Task: estimate the DFT (r2SCAN) result for wz-Al₀.₆₇Sc₀.₃₃N with a cation-site Y concentration of 8.33% ((0001) film at -2% biaxial strain, one quasi-random Al28Sc16Y4N48 cell) (remark: not checked against measurements).
Answer: static permittivity perpendicular to c (at fixed strain) 9.99 and static permittivity along c (at fixed strain) 12.76

Q: What does r2SCAN molecular dynamics give for the recoil ejection of GeCl from the surface of Si₀.₅Ge₀.₅(100)-(2×1):Cl surface with one Cl bonded to each dimer atom (kick 25° from the outward normal at a random open azimuth to the group GeCl as a whole, which has 2 Ge-Ge and 1 Ge-Si bonds to the surface and whose Ge lies 2.05 Å below the highest atom, 1.22 nm² cell at 0 K, one trajectory after a recoil of 7.157 eV)?
A: The force pulling the GeCl back (at 17.99 fs) is 2.91 eV/Å, the force pulling the GeCl back (at 34.51 fs) is 3.49 eV/Å, the force pulling the GeCl back (at 57.57 fs) is 1.43 eV/Å, the force pulling the GeCl back (at 85.19 fs) is 0.82 eV/Å, the force pulling the GeCl back (at 113.01 fs) is 0.64 eV/Å and the force pulling the GeCl back (at 148.78 fs) is 0.47 eV/Å.

Q: What does ωB97M-V//r2SCAN+rVV10 give for the reaction aniline → NHPh* + H* (by N-H scission) on hydroxylated m-ZrO₂(1̄11) with 4.5 × 10¹⁴ bridging OH/cm² (1.33 nm² cell) (remark: r2SCAN+rVV10 missed its lab check on barriers; includes a rearrangement of the surface)?
A: The activation barrier (from the adsorbed state) is 0.99 eV.

Task: estimate the hybrid DFT (HSE06) result for an As DB (AsGaIn back-bonded) near Al₂O₃/In₀.₅Ga₀.₅As(001) with As termination (1.4 Å into the In0.5Ga0.5As from interface 2, the lower As-terminated (001) face of In0.5Ga0.5As against Al2O3, total charge 0, reaction: As-H → bare As + H in a nearby bond) (remark: one path at one site in one model; the bonds that change differ from those named; not checked against measurements).
Answer: reverse barrier 1.50 eV

Q: What does rev-vdW-DF2 give for a 2-atom Mo cluster on β-Si3N4(10-10) with 4.5 NH2 and 4.5 NH per nm² (lowest form found, unreacted with the surface) (remark: the same calculation in r2SCAN+rVV10 missed its lab check; may include a change of the surface itself)?
A: The energy per atom relative to the bulk metal is 3.68 eV and the binding energy per atom against free atoms (positive if bound) is 3.08 eV.

Q: What does DFT (r2SCAN) give for Co at the Σ17 (410)[001] symmetric tilt grain boundary in fcc Cu (one solute atom per 0.79 nm²) (remark: only its sign was checked against measurements)?
A: The Rice-Wang change in the work of separation per solute atom (negative if embrittling) (solute left where the cleavage finds it) is 0.22 eV and the change in the work of separation per area (solute left where the cleavage finds it) is 0.04 J/m².

Task: estimate the DFT (PBEsol) result for the band of the rock of GeH3 bonded to Ge (2 modes per cell) at the reacting site before the step GeH3* → GeH* + H2(g) (at two bonded surface atoms (Ge-GeH3 and Ge-H)) on otherwise H-saturated Ge(110) surface (1.4 nm² cell) (remark: not checked against measurements).
Answer: infrared intensity (per cell, field normal to the surface) 2.0 km/mol

Q: What does DFT (PBEsol) give for polar orthorhombic (Pca21) HfO2 with Er on 6.25% of the cation sites and compensating vacancies on 1.56% of the O sites ((001) film at +2% biaxial strain, one quasi-random Hf30Er2O63 cell, single domain, axis 1 the long one and 3 along the polarization as counted from fluorite) (remark: not checked against measurements)?
A: The elastic constant C44 is 80 GPa, the elastic constant C55 is 63 GPa and the elastic constant C66 is 98 GPa.

Task: estimate the LAK with a full core hole on r2SCAN geometries result for an O atom (neighbours Zn at 1.93 Å (which has 2 O), Zn at 2.05 Å (4 O), In at 2.14 Å (5 O), In at 2.15 Å (5 O); 3.14 Å from the defect) at an O vacancy (charge 0; the missing O was bonded to 1 In and 3 Zn; nearest metals Zn at 1.5 Å, Zn at 1.7 Å, Zn at 1.8 Å, In at 2.3 Å and Zn at 3.3 Å) in amorphous phase of In-Ga-Zn-O with 1:1:4 cation stoichiometry (remark: such values missed their lab check; a learned potential made the glass).
Answer: shift of the onset of the O K-edge absorption (relative to the same atom without the defect) 0.16 eV and shift of the centroid of the O K-edge absorption (relative to the same atom without the defect) 0.13 eV

Task: estimate the harmonic transition-state theory on r2SCAN+rVV10//rev-vdW-DF2 result for the reaction SiCl2* → SiCl* + Cl* on Ni/Si-terminated NiSi(111) precovered with 3.5 Cl per nm² (1.16 nm² cell) (remark: the same calculation in rev-vdW-DF2 missed its lab check on clean surfaces' barriers; the saddle has no imaginary mode on a rigid slab; the surface itself rearranges; the layer rearranges into a higher form than its reference, and a lower one may exist).
Answer: log10 of the forward rate constant in s⁻¹ (200 °C) 9.9, log10 of the forward rate constant in s⁻¹ (300 °C) 10.3, log10 of the forward rate constant in s⁻¹ (400 °C) 10.6 and log10 of the backward rate constant in s⁻¹ (300 °C, per site at unit coverages) 3.9

Task: estimate the PBEsol on HSE06 geometries result for V_In in InP (charge -1, spin 1, about C2v symmetry, nucleus: P with 4 In at 2.56 to 2.57 Å, 4.08 Å from the atom with the most spin, mean of 2 alike) (remark: a lower, rearranged state exists; the ground state is unsure; the isotropic part lacks core polarization; in a test radical the isotropic part was over 25% off the all-electron value).
Answer: isotropic ³¹P hyperfine coupling a 13.8 MHz and axial ³¹P hyperfine coupling b (A∥ = a + 2b) 8.65 MHz

Task: estimate the r2SCAN+rVV10 result for trisilylamine adsorbed on hydroxylated rutile SnO2(110), with 4.7 terminal OH and 4.7 bridging OH per nm² (coverage 0.78 per nm², intact) (remark: at best metastable, as a reacted form is lower in r2SCAN+rVV10).
Answer: net Bader charge on the adsorbate 0.03 e and vacuum level shift on adsorption 0.04 eV

Task: estimate the r2SCAN+rVV10 result for Si₂Cl₆ on unpassivated, bare Co(0001) (coverage 1.19 per nm², intact) (remark: this method missed its lab check; at best metastable, as a reacted form is lower in r2SCAN+rVV10).
Answer: adsorption energy (negative if bound) -0.71 eV

Q: What does rev-vdW-DF2 on r2SCAN+rVV10 geometries give for one CH₄ molecule on a defect-free, unsupported hexagonal SiO₂ bilayer membrane (remark: r2SCAN+rVV10 missed its lab check on the few such cases measured; partly strain, at r2SCAN+rVV10's lattice constant)?
A: The energy relative to the free gas (at the transition state for passing through) is 1.91 eV, the barrier to pass through the sheet from its physisorption well is 2.02 eV and the barrier from its well within the opening to the highest point of its way through is 1.47 eV.

Q: What does scalar-relativistic MP2 give for the Sc–Mn pair (neutral atoms, isolated) (lowest electronic state found, relative to the separate atoms) (remark: not checked against measurements; far from CCSD(T), as second order isn't enough)?
A: The interaction energy (1.1 Å apart) is 28.59 eV, the interaction energy (1.2 Å apart) is 13.51 eV, the interaction energy (1.3 Å apart) is 4.327 eV and the interaction energy (2 Å apart) is -1.182 eV.

Task: estimate the HSE06 at r2SCAN's lattice result for the Nᵢ-Ge_Si complex in Si (charge 0, Cs symmetry, local vibrational mode: the 2nd highest of 3 found about its light atoms) (remark: further local modes may be missing).
Answer: harmonic wavenumber (64-site cell, one k-point) 781 cm-1

Q: What does r2SCAN-D4//PBE0-D3(BJ) give for the gas-phase reaction TaEtF4 → TaHF4 + C2H4 (remark: not checked against measurements; the saddle lies below the separated products)?
A: The activation enthalpy at 298 K (one step) is 140.4 kJ/mol.

Q: What does HSE06 + Boltzmann transport with a constant mean free path give for orthorhombic V₃B₄ in No. 71 (r2SCAN structure, axes a < b < c) (remark: the same calculation in r2SCAN missed its lab check)?
A: The ordinary weak-field Hall coefficient at 295 K (negative if electron-like) (field along a) is -2.07 ×10⁻¹⁰ m³/C, the ordinary weak-field Hall coefficient at 295 K (negative if electron-like) (field along b) is -0.432 ×10⁻¹⁰ m³/C, the ordinary weak-field Hall coefficient at 295 K (negative if electron-like) (field along c) is -1.93 ×10⁻¹⁰ m³/C and the ordinary weak-field Hall coefficient at 295 K (negative if electron-like) (averaged over directions) is -1.48 ×10⁻¹⁰ m³/C.

Task: estimate the ωB97M(2)//PBE0-D3(BJ) result for the gas-phase reaction Ge2H6 + HF → GeH2(GeH3)F + H2.
Answer: reaction enthalpy at 298 K -35.9 kJ/mol

Task: estimate the r2SCAN-D4/SMD//B3LYP-D4 with no outer waters result for the aqueous conversion of [MoO2(C2HO4)2(H2O)2] (distorted octahedral, singlet, ligand bound by 2 carboxyl O, protonated at carboxyl O ×2) to [MoO2(C2HO4)2] (octahedral, singlet, ligand bound by 4 carboxyl O, protonated at carboxyl O ×2) (balanced by liquid water; ligand, in any protonation state: oxalate) (remark: not checked against measurements).
Answer: standard Gibbs energy change at 25 °C -26.8 kJ/mol

Task: estimate the RPBE + harmonic transition-state theory on rescaled r2SCAN geometries and vibrations result for Hᵢ migration in hexagonal Ti₂AlN in No. 194 (no tunneling, in the fastest direction, within the (001) plane) (remark: not checked against measurements).
Answer: log10 of the diffusivity in m²/s (100 °C) -11.6, log10 of the diffusivity in m²/s (400 °C) -9.3, log10 of the diffusivity in m²/s (800 °C) -8.2, activation energy of diffusion (Arrhenius slope at 400 °C) 0.38 eV and log10 of the diffusion prefactor D0 in m²/s (400 °C) -6.4

Task: estimate the hybrid DFT (HSE06) result for a Si atom (bonded to 1 H at 1.49 Å, 1 O at 1.64 Å and 2 Si at 2.32 to 2.33 Å; 0.6 Å into the Si from the interface) in a stack of HfO2 on Si(001) (remark: one small model of the interface).
Answer: intrinsic-atomic-orbital (IAO) charge of Si (ground state) 0.69 e

Q: What does DFT (r2SCAN) give for an O atom (bonded to 2 In and 2 Zn; 2.76 Å from the defect) at an O vacancy (charge 0; the missing O was bonded to 3 In; nearest metals In at 1.7 Å, In at 1.9 Å, In at 2.0 Å, Zn at 3.1 Å and Zn at 3.4 Å) in low-density amorphous InGaZnO₄ (4.75 g/cm³) (remark: not checked against measurements; a learned potential made the glass; with the core hole its sign may differ)?
A: The initial-state O 1s binding-energy shift (relative to its element's mean in the defect-free film) is -0.34 eV and the initial-state O 1s binding-energy shift (relative to the same atom without the defect) is -0.03 eV.

Task: estimate the DFT (r2SCAN) result for an O atom (of a hydroxyl; neighbours Ga at 1.92 Å (which has 5 O), In at 2.21 Å (6 O), In at 2.52 Å (6 O); H at 0.969 Å; 0.97 Å from the defect) at interstitial H (charge +1; as a hydroxyl; nearest metals Ga at 2.4 Å, In at 2.6 Å, Ga at 2.9 Å, In at 3.0 Å and In at 3.2 Å) in amorphous InGaO_x (In/Ga = 1/1) (remark: not checked against measurements; a learned potential made the glass; without the cell's charged background, about 0.2 eV higher per unit of positive charge; with the core hole its sign may differ).
Answer: initial-state O 1s binding-energy shift (relative to its element's mean in the defect-free film) 1.31 eV and initial-state O 1s binding-energy shift (relative to the same atom without the defect) 1.87 eV

Q: What does harmonic transition-state theory on RPBE//rev-vdW-DF2 give for the decomposition of adsorbed Rh(CH₃CH(CH₂)CH₃)F₂ to adsorbed RhF₂ and CH₃CH(CH₂)CH₃ species on the Al/Rh-terminated (110) surface of RhAl (remark: no saddle, as the path falls straight to the products)?
A: The log10 of the forward rate constant in s⁻¹ (200 °C) is -1.5, the log10 of the forward rate constant in s⁻¹ (300 °C) is 0.9, the log10 of the forward rate constant in s⁻¹ (400 °C) is 2.6 and the log10 of the backward rate constant in s⁻¹ (300 °C, per site at unit coverages) is 4.8.

Q: What does DFT (PBEsol) give for (Bi, H) co-doped anatase TiO₂ (1 Bi_Ti + 1 H_i in 8 f.u.) (lowest arrangement found, stress-free, space group P1, the ideal anatase cell's axes a ≤ b, single domain at 0 K and fixed strain) (remark: the same calculation in r2SCAN+rVV10 missed its lab check; the cell is polar, so this may be a frozen ferroelectric's response)?
A: The lowest principal static permittivity is 28.5, the middle principal static permittivity is 41.1 and the highest principal static permittivity is 76.8.

Q: What does RPA@PBEsol//r2SCAN+rVV10 give for SiH4 adsorbed on bare GaN(10-10) (coverage 1.01 per nm², intact) (remark: not checked against measurements; at best metastable, as a reacted form is lower in r2SCAN+rVV10)?
A: The adsorption energy (negative if bound) is -0.29 eV.

Q: What does DFT (r2SCAN) give for an O atom (bonded to 1 Ga and 2 Zn; 1.73 Å from the defect) at interstitial H (charge +1; as a hydroxyl; nearest metals Zn at 2.4 Å, Zn at 2.5 Å, Zn at 2.7 Å, Ga at 2.9 Å and In at 2.9 Å) in amorphous phase of In-Ga-Zn-O with 1:3:6 cation stoichiometry (remark: not checked against measurements; a learned potential made the glass; without the cell's charged background, about 0.2 eV higher per unit of positive charge; with the core hole its sign may differ)?
A: The initial-state O 1s binding-energy shift (relative to its element's mean in the defect-free film) is -0.24 eV and the initial-state O 1s binding-energy shift (relative to the same atom without the defect) is 0.48 eV.

Task: estimate the scalar-relativistic LDA result for the O–Pb pair (neutral atoms, isolated) (lowest electronic state found, spin-unrestricted) (remark: unlike r2SCAN's).
Answer: net number of unpaired spins (1.1 Å apart) 0.00

Q: What does BEEF-vdW on rescaled rev-vdW-DF2 geometries give for migration of the H atom deeper into Rh at its (110) surface (1.6 H atoms/nm², from its most stable site on the surface to that up to 2.15 Å deep)?
A: The overall barrier (without zero-point energy) is 0.67 eV.

Task: estimate the optB88-vdW//rev-vdW-DF2 result for the reaction Si2H6* → 2 SiH3* on Si-terminated NiSi2(111) precovered with 3.3 acac per nm² (1.54 nm² cell, acac: acetylacetonate) (remark: the same calculation in rev-vdW-DF2 missed its lab check on clean surfaces' barriers).
Answer: activation barrier from the adsorbed reactant 1.39 eV, reverse activation barrier from the separately adsorbed products 2.01 eV and energy of the transition state relative to the gas-phase reactant 0.94 eV

Q: What does hybrid DFT (HSE06) give for Re_C in cubic C in No. 227 (remark: spin-orbit coupling matters here, and is left out; less sure for a partly filled d or f shell; the host's gap may be too narrow)?
A: The transition level above valence band (+1/0) is 1.54 eV and the transition level below conduction band (+1/0) is 3.76 eV.